Calculated properties

r²SCAN gives Na$_{8}$PdBi$_{7}$Sb$_{2}$ (space group P4/mmm) a net magnetic moment μ of 0.00 μB per atom.

r²SCAN+D4 gives CdGa2Ge2Te2Br2 (space group R-3m) a net magnetic moment μ of 0.00 μB per atom.

r²SCAN+rVV10 gives KGa$_{2}$I$_{2}$Br$_{5}$ (space group P1) a net magnetic moment μ of 0.00 μB per atom.

r²SCAN+rVV10 gives LiLuTe$_{6}$ (space group Pm$\bar{3}$m) a net magnetic moment μ of 0.00 μB per atom.

r²SCAN+rVV10 predicts that KCrTe (space group P4/nmm) has a net magnetic moment μ of 0.00 μB per atom.

r²SCAN+rVV10 predicts that Na$_{2}$Ge$_{3}$P$_{3}$ (space group C2/m) has a net magnetic moment μ of 0.00 μB per atom.

r²SCAN predicts that barium perrhenate (BaRe$_{2}$O$_{8}$) (space group C2/m) has a net magnetic moment μ of 0.00 μB per atom.

r²SCAN+rVV10 predicts that TlCrSe$_{2}$ (space group R$\bar{3}$m) has a net magnetic moment μ of 0.76 μB per atom.

r²SCAN gives BaPd$_{2}$AsP (space group I4/mmm) a net magnetic moment μ of 0.00 μB per atom.

r²SCAN+rVV10 gives Y$_{2}$CdS$_{4}$ thiospinel a net magnetic moment μ of 0.00 μB per atom.

r²SCAN predicts that PmDyHg$_{2}$ (space group Fm$\bar{3}$m) (remark: 4f moments left out) has a net magnetic moment μ of 0.00 μB per atom.

r²SCAN gives BaPdBr$_{6}$ (space group R$\bar{3}$) a net magnetic moment μ of 0.00 μB per atom.

r²SCAN gives NaBeAlN$_{2}$ (space group P2/m) a net magnetic moment μ of 0.00 μB per atom.

PBEsol gives Ca$_{2}$Pd$_{3}$Zn (space group R$\bar{3}$m) a net magnetic moment μ of 0.00 μB per atom.

r²SCAN+D4 gives Bi$_{2}$ZnTe$_{4}$ (space group C2) a net magnetic moment μ of 0.00 μB per atom.

PBEsol gives NaNbO$_{2}$(OH)$_{2}$ (space group Pc) a net magnetic moment μ of 0.00 μB per atom.

vdW-DF-cx gives RbTlS (space group P3m1) a net magnetic moment μ of 0.00 μB per atom.

HSE06+D3 predicts that Ba$_{3}$H$_{4}$S$_{5}$ (space group P$\bar{3}$m1) has a net magnetic moment μ of 0.00 μB per atom.

r²SCAN+rVV10 gives MgPo (space group F-43m) a net magnetic moment μ of 0.00 μB per atom.

r²SCAN gives YRh$_{2}$Zn$_{3}$ (space group Cmmm) a net magnetic moment μ of 0.00 μB per atom.

r²SCAN predicts that Pt$_{2}$AgB (space group P$\bar{6}$m2) has a net magnetic moment μ of 0.00 μB per atom.

vdW-DF-cx gives HgZnI4 (space group P21/m) a net magnetic moment μ of 0.00 μB per atom.

r²SCAN gives Pd2MgPr (space group P4/mmm) (remark: 4f moments left out) a net magnetic moment μ of 0.00 μB per atom.

r²SCAN+rVV10 gives LaBiO$_{2}$Te (space group I4$_{1}$/amd) a net magnetic moment μ of 0.00 μB per atom.